Calculated properties

[PBE] In4Al2As5N (Cm): In2AlN3–In2AlAs3 mixing energy (Cmc21 endmembers as reference) = 54.12 meV/atom
[WC] PtSn2, film, in (111) orientation,, about 11 Å thick: work function φ = 4.21 eV
[LDA] In5P4As (R3m): bulk modulus B = 69 GPa
[LDA] SnCSi6 (P-42m): calculated band gap = 0.00 eV
[MACE-MPA-0 (machine-learned potential)] W2Co5Mo (Cmmm) (remark: doubtful: the cell and its end members may not have kept one structure): WMo3–WCo3 mixing energy (P2/m endmembers as reference) = -4.144 meV/atom
[PBEsol] (010) TiIrO4 surface (Cmmm), 12.9 Å film: density of electronic states g(E) within roughly 0.2 eV on either side of the Fermi level = 0.482 states/eV per atom
[MACE-MPA-0 (machine-learned potential)] (10-10) wurtzite MgS surface, 13.9 Å film: surface energy σ = 0.54 J/m²
[PBEsol] In2Ga2SbP3 (Fmm2): calculated band gap = 0.31 eV